Simulation summary

ZnCo$_2$O$_4$ (zinc cobaltite) (space group #10) by r²SCAN → magnetic moment 0.0 μB per atom